According to DFT-r2SCAN, a neutral As-on-In antisite (site 1 of 2) in In4Ga2P3As3 (P-4m2) (24-atom cell, from the pure elements) has a defect formation energy of 2.18 eV.